First-principles data

Calculations on an O atom (bonded to 1 In and 3 Zn; 3.17 Å from the defect) at an O vacancy with one H 2.4 Å away (charge -1; as H on metal; the missing O was bonded to 1 In and 3 Zn; the metals nearest to the vacant site are In at 1.7 Å, Zn at 1.8 Å, Zn at 2.0 Å, Zn at 2.3 Å and In at 3.3 Å) in amorphous oxide of In and Zn in the atomic ratio 1:3 with DFT-r2SCAN (remark: not checked against measurements; a learned potential made the glass; it may ionize in a larger cell; metals trap two of the electrons, and in HSE06 such forms are almost never as stable as charge +1; without the cell's charged background, about 0.2 eV higher per unit of positive charge; with the core hole its sign may differ) yield an initial-state O 1s binding-energy shift (relative to its element's mean in the defect-free film) of 0.00 eV and an initial-state O 1s binding-energy shift (relative to the same atom without the defect) of -0.09 eV.

With DFT-r2SCAN, we obtain for an O atom (neighbours Zn at 1.84 Å (which has 3 O), Zn at 1.89 Å (4 O), In at 2.07 Å (5 O); 2.65 Å from the defect) at an O vacancy (charge 0; the missing O was bonded to 3 In and 1 Zn; nearest metals In at 1.8 Å, In at 2.1 Å, Zn at 2.4 Å, In at 2.4 Å and Ga at 2.9 Å) in amorphous InGaZnO_x (In/Ga/Zn molar ratio 3/1/1) (remark: not checked against measurements; a learned potential made the glass; with the core hole its sign may differ) an initial-state O 1s binding-energy shift (relative to its element's mean in the defect-free film) of 0.52 eV and an initial-state O 1s binding-energy shift (relative to the same atom without the defect) of 0.85 eV.

Calculations on an O atom (bonded to 3 In and 1 Zn; 3.17 Å from the defect) at an O vacancy (charge +2; the missing O was bonded to 2 In and 2 Zn; nearest metals Zn at 2.2 Å, In at 2.3 Å, In at 2.5 Å, Zn at 2.5 Å and In at 3.4 Å) in amorphous InGaZnO_x (In/Ga/Zn molar ratio 10/1/1) with DFT-r2SCAN (remark: not checked against measurements; a learned potential made the glass; without the cell's charged background, about 0.2 eV higher per unit of positive charge; with the core hole its sign may differ) yield an initial-state O 1s binding-energy shift (relative to its element's mean in the defect-free film) of 0.26 eV and an initial-state O 1s binding-energy shift (relative to the same atom without the defect) of -0.19 eV.

Calculations on an O atom (bonded to 1 In and 3 Zn; 3.23 Å from the defect) at an O vacancy with one H 2.6 Å away (charge -1; as H on metal; the missing O was bonded to 2 In and 1 Zn; the metals nearest to the vacant site are Zn at 1.7 Å, In at 1.7 Å, In at 1.9 Å, In at 3.2 Å and Zn at 3.7 Å) in amorphous oxide of In and Zn in the atomic ratio 1:2 with DFT-r2SCAN (remark: not checked against measurements; a learned potential made the glass; metals trap two of the electrons, and in HSE06 such forms are almost never as stable as charge +1; without the cell's charged background, about 0.2 eV higher per unit of positive charge; with the core hole its sign may differ) yield an initial-state O 1s binding-energy shift (relative to its element's mean in the defect-free film) of 0.20 eV and an initial-state O 1s binding-energy shift (relative to the same atom without the defect) of -0.07 eV.

With DFT-r2SCAN, we obtain for an O atom (bonded to 3 In and 1 Ga; 2.59 Å from the defect) at interstitial H (charge +1; as a hydroxyl; nearest metals Ga at 2.4 Å, In at 2.6 Å, In at 2.7 Å, In at 2.8 Å and In at 3.1 Å) in amorphous oxide of In and Ga in the atomic ratio 3:1 (remark: not checked against measurements; a learned potential made the glass; without the cell's charged background, about 0.2 eV higher per unit of positive charge; with the core hole its sign may differ) an initial-state O 1s binding-energy shift (relative to its element's mean in the defect-free film) of -0.33 eV and an initial-state O 1s binding-energy shift (relative to the same atom without the defect) of 0.12 eV.

With DFT-r2SCAN, we obtain for an O atom (bonded to 1 In and 2 Ga; 2.89 Å from the defect) at an O vacancy with one H 3.7 Å away (charge -1; as H on metal; the missing O was bonded to 1 In, 1 Ga and 2 Zn; the metals nearest to the vacant site are Ga at 1.2 Å, Ga at 1.7 Å, Ga at 2.8 Å, Zn at 3.0 Å and In at 3.3 Å) in non-crystalline InGaZnO4 formed by cooling at 3 kelvin per picosecond (remark: not checked against measurements; a learned potential made the glass; it may ionize in a larger cell; metals trap two of the electrons, and in HSE06 such forms are almost never as stable as charge +1; without the cell's charged background, about 0.2 eV higher per unit of positive charge; with the core hole its sign may differ) an initial-state O 1s binding-energy shift (relative to its element's mean in the defect-free film) of 0.07 eV and an initial-state O 1s binding-energy shift (relative to the same atom without the defect) of 0.09 eV.

With DFT-r2SCAN, we obtain for an O atom (bonded to 4 In; 2.97 Å from the defect) at interstitial H (charge -1; as a hydroxyl; nearest metals In at 2.5 Å, In at 2.5 Å, Ga at 2.5 Å, Ga at 2.6 Å and In at 2.6 Å) in amorphous oxide of In and Ga in the atomic ratio 1:2 (remark: not checked against measurements; a learned potential made the glass; metals trap two of the electrons, and in HSE06 such forms are almost never as stable as charge +1; without the cell's charged background, about 0.2 eV higher per unit of positive charge; with the core hole its sign may differ) an initial-state O 1s binding-energy shift (relative to its element's mean in the defect-free film) of -0.04 eV and an initial-state O 1s binding-energy shift (relative to the same atom without the defect) of -0.14 eV.

With DFT-r2SCAN, we obtain for an O atom (bonded to 2 In and 1 Zn; 2.98 Å from the defect) at an O vacancy holding one H (charge -1; as H on metal; the missing O was bonded to 4 In; nearest metals In at 1.7 Å, In at 2.4 Å, In at 2.5 Å, In at 2.5 Å and Zn at 2.8 Å) in amorphous oxide of In and Zn in the atomic ratio 2:1 (remark: not checked against measurements; a learned potential made the glass; it may ionize in a larger cell; metals trap two of the electrons, and in HSE06 such forms are almost never as stable as charge +1; includes a lasting rearrangement of the glass; without the cell's charged background, about 0.2 eV higher per unit of positive charge; with the core hole its sign may differ) an initial-state O 1s binding-energy shift (relative to its element's mean in the defect-free film) of 0.07 eV and an initial-state O 1s binding-energy shift (relative to the same atom without the defect) of 0.03 eV.

With DFT-r2SCAN, we obtain for an O atom (bonded to 1 In, 2 Ga and 1 Zn; 2.73 Å from the defect) at interstitial H (charge -1; as H on metal; nearest metals Ga at 1.6 Å, In at 2.6 Å, Ga at 2.7 Å, Zn at 2.7 Å and Ga at 2.8 Å) in amorphous InGaZnO_x (In/Ga/Zn molar ratio 2/1/1) (remark: not checked against measurements; a learned potential made the glass; usually not the lowest form at this charge; without the cell's charged background, about 0.2 eV higher per unit of positive charge; with the core hole its sign may differ) an initial-state O 1s binding-energy shift (relative to its element's mean in the defect-free film) of -0.25 eV and an initial-state O 1s binding-energy shift (relative to the same atom without the defect) of -0.31 eV.

With DFT-r2SCAN, we obtain for an O atom (bonded to 1 In and 3 Zn; 1.91 Å from the defect) at interstitial H (charge +1; as a hydroxyl; nearest metals Zn at 2.4 Å, Zn at 2.4 Å, In at 2.5 Å, In at 2.6 Å and In at 2.7 Å) in amorphous InGaZnO_x (In/Ga/Zn molar ratio 2/1/3) (remark: not checked against measurements; a learned potential made the glass; without the cell's charged background, about 0.2 eV higher per unit of positive charge; with the core hole its sign may differ) an initial-state O 1s binding-energy shift (relative to its element's mean in the defect-free film) of 0.07 eV and an initial-state O 1s binding-energy shift (relative to the same atom without the defect) of 0.10 eV.

With DFT-r2SCAN, we obtain for an O atom (neighbours Ga at 1.90 Å (which has 4 O), Ga at 1.91 Å (4 O), Zn at 1.97 Å (4 O), Zn at 2.14 Å (5 O)) in amorphous Ga-Zn oxide (Ga:Zn = 2:1) (defect-free, quenched sample 6) (remark: not checked against measurements; a learned potential made the glass) an initial-state O 1s binding-energy shift (relative to its element's mean in the defect-free film) of 0.83 eV.

Calculations on an O atom (bonded to 2 In and 2 Ga; 2.63 Å from the defect) at an O vacancy holding one H (charge -1; as H on metal; the missing O was bonded to 2 In and 1 Ga; nearest metals Ga at 1.8 Å, In at 2.0 Å, In at 2.4 Å, In at 3.4 Å and In at 3.5 Å) in amorphous oxide of In and Ga in the atomic ratio 2:1 with DFT-r2SCAN (remark: not checked against measurements; a learned potential made the glass; it may ionize in a larger cell; metals trap two of the electrons, and in HSE06 such forms are almost never as stable as charge +1; includes a lasting rearrangement of the glass; without the cell's charged background, about 0.2 eV higher per unit of positive charge; with the core hole its sign may differ) yield an initial-state O 1s binding-energy shift (relative to its element's mean in the defect-free film) of 0.01 eV and an initial-state O 1s binding-energy shift (relative to the same atom without the defect) of 0.26 eV.

Calculations on an O atom (bonded to 3 In and 1 Zn; 3.46 Å from the defect) at an O vacancy (charge 0; the missing O was bonded to 1 In and 2 Ga; nearest metals Ga at 1.6 Å, In at 1.7 Å, Ga at 2.2 Å, Zn at 2.9 Å and In at 3.1 Å) in amorphous InGaZnO_x (In/Ga/Zn molar ratio 2/3/1) with DFT-r2SCAN (remark: not checked against measurements; a learned potential made the glass; with the core hole its sign may differ) yield an initial-state O 1s binding-energy shift (relative to its element's mean in the defect-free film) of -0.39 eV and an initial-state O 1s binding-energy shift (relative to the same atom without the defect) of 0.17 eV.

Calculations on an O atom (bonded to 1 In and 3 Zn; 2.91 Å from the defect) at an O vacancy (charge +2; the missing O was bonded to 1 In and 3 Zn; nearest metals Zn at 2.0 Å, Zn at 2.2 Å, Zn at 2.5 Å, In at 2.6 Å and In at 3.3 Å) in amorphous oxide of In and Zn in the atomic ratio 1:5 with DFT-r2SCAN (remark: not checked against measurements; a learned potential made the glass; without the cell's charged background, about 0.2 eV higher per unit of positive charge; with the core hole its sign may differ) yield an initial-state O 1s binding-energy shift (relative to its element's mean in the defect-free film) of 0.67 eV and an initial-state O 1s binding-energy shift (relative to the same atom without the defect) of 0.53 eV.

With DFT-r2SCAN, we obtain for an O atom (bonded to 1 Ga and 3 Zn; 3.18 Å from the defect) at interstitial H (charge -1; as a hydroxyl; nearest metals Zn at 2.6 Å, Zn at 2.6 Å, Zn at 2.6 Å, Ga at 2.7 Å and Zn at 2.7 Å) in amorphous InGaZnO_x (In/Ga/Zn molar ratio 1/3/6) (remark: not checked against measurements; a learned potential made the glass; metals trap two of the electrons, and in HSE06 such forms are almost never as stable as charge +1; includes a lasting rearrangement of the glass; without the cell's charged background, about 0.2 eV higher per unit of positive charge; with the core hole its sign may differ) an initial-state O 1s binding-energy shift (relative to its element's mean in the defect-free film) of 0.30 eV and an initial-state O 1s binding-energy shift (relative to the same atom without the defect) of -0.05 eV.

Calculations on an O atom (of a hydroxyl; neighbours Ga at 2.04 Å (which has 5 O), In at 2.23 Å (6 O), In at 2.32 Å (6 O); H at 0.969 Å; 0.97 Å from the defect) at interstitial H (charge -1; as a hydroxyl; nearest metals Ga at 2.5 Å, In at 2.7 Å, In at 2.9 Å, In at 2.9 Å and In at 3.0 Å) in amorphous InGaZnO_x (In/Ga/Zn molar ratio 3/2/1) with DFT-r2SCAN (remark: not checked against measurements; a learned potential made the glass; it may ionize in a larger cell; metals trap two of the electrons, and in HSE06 such forms are almost never as stable as charge +1; includes a lasting rearrangement of the glass; without the cell's charged background, about 0.2 eV higher per unit of positive charge; with the core hole its sign may differ) yield an initial-state O 1s binding-energy shift (relative to its element's mean in the defect-free film) of 1.11 eV and an initial-state O 1s binding-energy shift (relative to the same atom without the defect) of 1.58 eV.

Calculations on an O atom (bonded to 1 In and 3 Zn; 2.86 Å from the defect) at an O vacancy holding one H (charge +1; as H on metal; the missing O was bonded to 1 Ga and 3 Zn; nearest metals Zn at 1.9 Å, Zn at 1.9 Å, Ga at 2.4 Å, Zn at 3.0 Å and Ga at 3.4 Å) in amorphous InGaZnO_x (In/Ga/Zn molar ratio 1/3/2) with DFT-r2SCAN (remark: not checked against measurements; a learned potential made the glass; without the cell's charged background, about 0.2 eV higher per unit of positive charge; with the core hole its sign may differ) yield an initial-state O 1s binding-energy shift (relative to its element's mean in the defect-free film) of -0.16 eV and an initial-state O 1s binding-energy shift (relative to the same atom without the defect) of -0.04 eV.

Calculations on an O atom (bonded to 3 In; 2.27 Å from the defect) at interstitial H (charge -1; as a hydroxyl; nearest metals In at 2.5 Å, In at 2.7 Å, In at 2.9 Å, In at 2.9 Å and In at 3.1 Å) in amorphous-phase In2O3 with DFT-r2SCAN (remark: not checked against measurements; a learned potential made the glass; the structure isn't a minimum in HSE06; it may ionize in a larger cell; metals trap two of the electrons, and in HSE06 such forms are almost never as stable as charge +1; without the cell's charged background, about 0.2 eV higher per unit of positive charge; with the core hole its sign may differ) yield an initial-state O 1s binding-energy shift (relative to its element's mean in the defect-free film) of -0.57 eV and an initial-state O 1s binding-energy shift (relative to the same atom without the defect) of -0.36 eV.

Calculations on an O atom (bonded to 1 In and 2 Ga; 3.23 Å from the defect) at an O vacancy (charge +2; the missing O was bonded to 1 In and 2 Ga; nearest metals Ga at 2.0 Å, In at 2.4 Å, Ga at 3.0 Å, Ga at 3.1 Å and Ga at 3.2 Å) in amorphous InGaZnO_x (In/Ga/Zn molar ratio 1/2/1) with DFT-r2SCAN (remark: not checked against measurements; a learned potential made the glass; without the cell's charged background, about 0.2 eV higher per unit of positive charge; with the core hole its sign may differ) yield an initial-state O 1s binding-energy shift (relative to its element's mean in the defect-free film) of 0.04 eV and an initial-state O 1s binding-energy shift (relative to the same atom without the defect) of 0.12 eV.

Calculations on an O atom (bonded to 3 Ga; 3.54 Å from the defect) at interstitial H (charge +1; as a hydroxyl; nearest metals Ga at 2.5 Å, Ga at 2.6 Å, Ga at 3.1 Å, Ga at 3.4 Å and Ga at 3.5 Å) in amorphous oxide of Ga and Zn in the atomic ratio 5:1 with DFT-r2SCAN (remark: not checked against measurements; a learned potential made the glass; without the cell's charged background, about 0.2 eV higher per unit of positive charge; with the core hole its sign may differ) yield an initial-state O 1s binding-energy shift (relative to its element's mean in the defect-free film) of 0.10 eV and an initial-state O 1s binding-energy shift (relative to the same atom without the defect) of 0.20 eV.

With DFT-r2SCAN, we obtain for an O atom (bonded to 5 In; 3.68 Å from the defect) at an O vacancy (charge +2; the missing O was bonded to 2 In and 2 Ga; nearest metals Ga at 2.0 Å, Ga at 2.1 Å, In at 2.4 Å, In at 2.5 Å and Ga at 3.2 Å) in amorphous oxide of In and Ga in the atomic ratio 1:1 (remark: not checked against measurements; a learned potential made the glass; without the cell's charged background, about 0.2 eV higher per unit of positive charge; with the core hole its sign may differ) an initial-state O 1s binding-energy shift (relative to its element's mean in the defect-free film) of 0.36 eV and an initial-state O 1s binding-energy shift (relative to the same atom without the defect) of 0.16 eV.

With DFT-r2SCAN, we obtain for an O atom (bonded to 2 Ga and 2 Zn; 3.29 Å from the defect) at an O vacancy (charge 0; the missing O was bonded to 2 Ga and 1 Zn; nearest metals Ga at 1.4 Å, Zn at 1.8 Å, Ga at 2.0 Å, Zn at 3.1 Å and Zn at 3.2 Å) in amorphous oxide of Ga and Zn in the atomic ratio 1:1 (remark: not checked against measurements; a learned potential made the glass; with the core hole its sign may differ) an initial-state O 1s binding-energy shift (relative to its element's mean in the defect-free film) of 0.38 eV and an initial-state O 1s binding-energy shift (relative to the same atom without the defect) of -0.11 eV.

With DFT-r2SCAN, we obtain for an O atom (bonded to 1 In and 3 Zn; 3.30 Å from the defect) at an O vacancy (charge +2; the missing O was bonded to 2 In and 2 Zn; nearest metals Zn at 2.1 Å, Zn at 2.2 Å, In at 2.3 Å, In at 2.8 Å and In at 3.3 Å) in amorphous In-Zn oxide (In:Zn = 1:1) (remark: not checked against measurements; a learned potential made the glass; without the cell's charged background, about 0.2 eV higher per unit of positive charge; with the core hole its sign may differ) an initial-state O 1s binding-energy shift (relative to its element's mean in the defect-free film) of 0.33 eV and an initial-state O 1s binding-energy shift (relative to the same atom without the defect) of 0.26 eV.

Calculations on an O atom (bonded to 2 Ga and 1 Zn; 2.84 Å from the defect) at interstitial H (charge +1; as a hydroxyl; nearest metals Ga at 2.5 Å, Zn at 2.6 Å, Ga at 2.7 Å, In at 2.7 Å and In at 2.8 Å) in amorphous InGaZnO_x (In/Ga/Zn molar ratio 1/1/2) with DFT-r2SCAN (remark: not checked against measurements; a learned potential made the glass; includes a lasting rearrangement of the glass; without the cell's charged background, about 0.2 eV higher per unit of positive charge; with the core hole its sign may differ) yield an initial-state O 1s binding-energy shift (relative to its element's mean in the defect-free film) of 0.37 eV and an initial-state O 1s binding-energy shift (relative to the same atom without the defect) of 0.24 eV.